Computed values

1. IrMgTlZr (space group F-43m): DFT-LDA energy of formation -0.3 eV/atom
2. AlV₂Zn₅ (space group C222): MACE-MPA-0 (machine-learned potential) energy of formation 0.0 eV/atom